CCSD(T)//ωB97X-D3(BJ) gives the gas-phase dissociative electron attachment e⁻ + ReBr4 → ReBr3⁻ + Br (remark: not checked against measurements; a large triples correction) a thermochemical onset at 0 K of -0.09 eV.